First-principles data

1. Ga2SiSe [I-42d]: DFT-PBEsol (remark: doubtful) electron band mass 0.07 m_e